crystal, case, theory, remark, ¹¹⁵In C_Q [MHz]
amorphous InGaZnO4 generated with a cooling rate of 3 K/ps, "In atom (bonded to 6 O at 2.09 to 2.52 Å), defect-free, quenched sample 4", r2SCAN with semicore states, "such values missed their lab check, which had only other elements; a learned potential made the glass", -279